Crystal & Symmetry & System & Theory & Remark & A$_{iso}$(¹⁷⁷Hf) [MHz] & ¹⁷⁷Hf anisotropic hyperfine parameter b (A∥ = a + 2b) [MHz] \\
\hline
o-HfO$_{2}$ & Pca2$_{1}$, no. 29 & pair made of a Sr atom occupying a Hf lattice site and a Ta atom occupying a Hf lattice site (SrHf–TaHf), charge 0, spin 1/2, about C1 symmetry, nucleus: Hf with 7 O at 2.02 to 2.25 Å, 2.08 Å from the atom with the most spin & r2SCAN on HSE06 geometries & this charge is never the stable one; the electron may be partly the host's own; the isotropic part lacks core polarization & -22.7 & -0.80 \\
HfSiO$_{4}$ & I4$_{1}$/amd, no. 141 & pair made of a Si antisite on the Hf site and a Hf vacancy (SiHf–VHf), charge -1, spin 1/2, about C1 symmetry, nucleus: Hf with 8 O at 2.10 to 2.26 Å, 4.55 Å from the atom with the most spin & HSE & the isotropic part lacks core polarization & -1.33 & -0.05 \\